anion-substituted WZ Al0.75Sc0.25N ([As] = 2.08% of anions) (stress-free, one quasi-random Al36Sc12N47As cell) was studied in r2SCAN+rVV10, where its mean BEC of As perpendicular to c equals -1.61 e and its Z*_33(As), mean, with axis 3 along c equals -2.64 e.